We ran PBEsol on HSE06 bands + spin-orbit coupling on ZrS2 in R-3m (at 1 GPa) and found that its isotropic average of the electron mobility at T = 300 K is 64.58 cm²/(V s), its in-plane (basal) electron mobility at 300 K is 72.46 cm²/(V s), its c-axis electron mobility μn (300 K) is 48.81 cm²/(V s), its Tr(μh)/3 at T = 300 K is 28.29 cm²/(V s), its μh (⊥ c, 300 K) is 12.58 cm²/(V s) and its μh (∥ c, 300 K) is 59.70 cm²/(V s). In experiments on ZrS2 (C6 (CdI2 type), P-3m1), the electron mobility is 4.3 cm²/(V s) (single crystal, 1.1e+18 carriers per cm³, in the basal plane, 298 K, Hall mobility, n-type).
When CsTaN2 in Fd-3m, #227 (at the lattice parameters of CsVN2) is calculated with HSE06, the calculated band gap is 3.9 eV.
When BeZn4SeTe4 in R3m is calculated with HISS+SOC, the calculated direct gap Eg,dir is 1.834 eV.
We ran r²SCAN on Cd7S5Se2 in R3m, #160 and found that its directionally averaged hole effective mass (harmonic mean) is 0.406 m_e.
We ran r²SCAN on BaCdOPo in P63mc (remark: doubtful) and found that its static dielectric constant κ is 13.
We ran LAK on LaAuZn in P-6m2, #187 and found that its volume per atom is 25 A^3/atom.
We ran HSE06 on Ga4N3As in P3m1, #156 (+3% biaxial strain in (10-10), no Poisson relaxation) and found that its calculated band gap is 0.0 eV.
We ran SCAN+rVV10 on PbZnSe2 in I-42d, #122 and found that its volume per atom is 26 A^3/atom.
We ran r²SCAN on SrMgO2 in P4/nmm (on the lattice of BaMgO2) and found that its calculated band gap is 3.3 eV.
When Sb2O2Te in I4/mmm, #139 is calculated with r²SCAN, the calculated density is 7.164 g/cm^3, the average nearest-neighbor distance is 2.488 Å, the a-axis length is 3.871 Å, the unit-cell parameter c is 12.47 Å and the average nearest-neighbor distance at the 4-coordinate Sb site is 2.274 Å.
We ran r²SCAN on Tl3IBr2 in Immm, #71 (remark: doubtful) and found that its directionally averaged hole effective mass (harmonic mean) is 0.406 m_e.
We ran r2SCAN+SOC on Ca4As2HI in R-3m, #166 and found that its electron effective mass is 0.59 m_e.
When Ag2AuZn3 in R-3m is calculated with PBEsol, the mean density of states in a window of roughly ±0.2 eV centred on EF is 0.286 states/eV per atom, the direction-averaged ωp is 7.024 eV, the ab-plane unscreened plasma frequency is 7.011 eV, the product of resistivity and electron mean free path, averaged over directions is 10.40 10⁻¹⁶ Ω m², the product of resistivity and electron mean free path in the ab plane is 10.17 10⁻¹⁶ Ω m² and the ρλ product along [001] is 10.88 10⁻¹⁶ Ω m².
When Pb4CGe3 in P3m1, #156 is calculated with PBEsol, the mean density of states in a window of roughly ±0.2 eV centred on EF is 0.349 states/eV per atom.
We ran LDA on ordered In0.25Al0.5Ga0.25P0.5Sb0.5 in Pm, #6 (remark: doubtful: it includes the strain energy of another functional's geometry) and found that its formation energy from the elements is -0.2 eV atom⁻¹.
When EuCuSF in P4/nmm is calculated with r²SCAN, the formation energy from the elements is -2.3 eV atom⁻¹.
We ran r²SCAN on Ag2Ru5 in I4/mmm, #139 and found that its elastic constant C33 is 280.6 GPa, its elastic constant C44 is 97.40 GPa, its VRH Poisson's ratio is 0.290, its longitudinal acoustic velocity (polycrystalline average) is 5.476 km s⁻¹, its speed of sound (shear waves, polycrystal) is 2.978 km s⁻¹ and its θD^el is 404.9 K.
When SnSe2O6 in P21/c, #14 is calculated with r²SCAN, the volume per atom is 15 A^3/atom.
We ran PBEsol on Ag5Si in P-62m, #189 and found that its calculated density is 9.670 g/cm^3, its average nearest-neighbor distance is 2.808 Å, its a-axis length is 4.934 Å, its unit-cell parameter c is 4.621 Å and its average nearest-neighbor distance at the 12-coordinate Ag site is 2.845 Å.
When VIr3 in P63/mmc, #194 is calculated with LDA, the mean density of states in a window of roughly ±0.2 eV centred on EF is 0.401 states/eV per atom.
We ran SevenNet-l3i5 (machine-learned potential) on ordered LiBa0.5Sr0.5Sb in P-4m2, #115 (remark: doubtful: the cell is unstable against strain in DFT) and found that its isotropic shear modulus μ (Hill approximation) is 4.91 GPa, its Young's modulus (Voigt–Reuss–Hill average) is 13.94 GPa, its elastic constant C11 is 36.56 GPa, its elastic constant C12 is 29.38 GPa, its elastic constant C13 is 21.29 GPa and its elastic constant C33 is 44.14 GPa.
When CaAg4P2 in Cmmm (-1.6% biaxial strain in the (001) plane) is calculated with r²SCAN, the volume per atom is 18 A^3/atom.
We ran LDA on HfMoS3Te in P3m1, #156 and found that its mean density of states in a window of roughly ±0.2 eV centred on EF is 0.612 states/eV per atom.
When Mg2Sc6O in Fm-3m, #225 is calculated with PBEsol, the intrinsic resistivity at 300 K is 65 μΩ-cm.